Simulation summary

Q: What does r2SCAN+rVV10, from the optical spectrum give for Ge5Li13Mg3Pd5Te3 in #160?
A: The free-carrier plasma energy is 3.73 eV.

Q: What does r²SCAN give for scandium borate in #155?
A: The ρ_calc is 3.42 g/cm^3, the formation energy ΔEcp relative to the most competing phases is 18 meV per atom and the E_coh is 7.00 eV/atom.
In the lab, ScBO3 (calcite type, R-3c) shows a density of 3.45 g/cm³.

Task: estimate the r²SCAN result for Sc5Zr2TiN8 in I4/mmm.
Answer: mean atomic volume 11.3 Å³/atom

Task: estimate the HSE06 result for BiO3Tm in #15.
Answer: mean atomic volume 15.7 Å³/atom